Simulation summary

At the DFT-r2SCAN level, Ba2PbWO6 (space group I4/m) shows a calculated band gap E_g of 2.37 eV.